HSE predicts that Si on C's site near the interface of SiO2 on 4H-SiC(11-20) (0.3 Å into the 4H-SiC from interface 2, at a site bonded to 1 O + 3 Si) (remark: one site in one model; this method missed its lab check; includes rebonding) has a vertical level above valence band of 4H-SiC (charge +1 to 0) of 2.27 eV, a relaxation energy after the vertical transition (charge +1 to 0) of 0.98 eV, a vertical level above valence band of 4H-SiC (charge 0 to +1) of 0.34 eV, a relaxation energy after the vertical transition (charge 0 to +1) of 0.95 eV and a mass-weighted displacement ΔQ between the charge states (+1/0) of 2.5 amu^½ Å.
optB88-vdW//r²SCAN+rVV10 gives the reaction MoOF5* + H2 → MoHOF4* + HF on a-HfO₂ (6.7 OH nm⁻²) with coadsorbed MoF₅* + F* from MoF₆ (one surface O abstracted by Mo in the relaxed structure) (1.19 nm² cell) (remark: not checked against measurements; one patch of a glass that a learned potential made; the precursor's own reaction is doubtful) a reaction energy (from the separated reactants to the adsorbed products) of 0.92 eV, a reaction energy (from the separated reactants to the separated products) of 1.55 eV, a reaction energy (from the separated reactants to the separated products, with the surface annealed) of 1.39 eV and a desorption energy of the gaseous product of 0.63 eV.
r²SCAN+rVV10 on rescaled rev-vdW-DF2 geometries predicts that a single Ni impurity on a lattice site in the uppermost plane of the stepped (211) surface of Rh (remark: the same calculation in rev-vdW-DF2 missed its lab check on pure metals; the slab may have a lower magnetic state) has a substitution energy (Ni taken from ferromagnetic solid Ni, Rh returned to solid Rh) of -0.03 eV and a segregation energy (from the like site 4.5 Å deep, negative if this site is favored) of -0.32 eV.
PBEsol on r²SCAN+rVV10 geometries gives Ta in place of Li at the 180° domain wall on (11-20) in R3c LiNbO3 (the Y wall, charge +4, defect at (0.25, 0.25, 0.25) of the non-polar parent's rhombohedral cell, one defect per 82 Å² of wall) (remark: not checked against measurements; uncorrected for its images' field, which can attract the wall) a size of its energy difference between the two domains of 0.001 eV.
RPBE//rev-vdW-DF2 gives a (301)-oriented surface of CoSi (P2₁3) (outer planes as cut: Si/Si/Co/Co at depths of 0.0/0.1/0.4/0.6 Å) (remark: not checked against measurements) a surface energy of 2.14 J/m².
r²SCAN+rVV10 with PBEsol's Born charges and ε∞ predicts that Sn-substituted rutile TiO₂ (1 Sn_Ti per 8-f.u. cell) ((110) film clamped to the lattice of MoO2, space group Cm, the ideal rutile cell's axes a ≤ b, single domain at 0 K and fixed strain) (remark: this method missed its lab check; the cell is polar, so this may be a frozen ferroelectric's response; undoped rutile TiO2 comes out much too soft) has a permittivity between fields of ±1 MV/cm (normal to the film) of 71.6, a polarization induced by 1 MV/cm (normal to the film) of 6.25 μC/cm² and an energy density stored at 1 MV/cm (normal to the film) of 3.06 J/cm³.
transition-state theory on HSE06-D3(BJ)//r²SCAN+rVV10 gives the reaction O-H* + Hf(NO3)4 → O-Hf(NO3)3* + HNO3 at a full inhibitor layer of bis(dimethylamino)dimethylsilane (bound by SiMe2(NMe2)2 + H* → SiC4H12N* + C2H7N; 2.1 per nm²) on amorphous SiO₂ with 4.1×10¹⁴ OH/cm² (1.45 nm² cell, gas at 10 Pa) (remark: not checked against measurements; from a constrained structure, not a true saddle; one patch of a glass that a learned potential made; the slab has a lower form; with estimated vibrations) a log10 of the net rate per site in s⁻¹, ignoring competing reactions (150 °C) of -9.1, a log10 of the net rate per site in s⁻¹, ignoring competing reactions (250 °C) of -7.8 and a log10 of the net rate per site in s⁻¹, ignoring competing reactions (350 °C) of -6.9.
ωB97M-V//ωB97X-D3(BJ) predicts that O⁺ elimination from LaOCl⁺ in vacuum to yield LaCl (remark: not checked against measurements; a ground state's spin is unsure; spin-contaminated) has a dissociation energy at 0 K of 12.53 eV.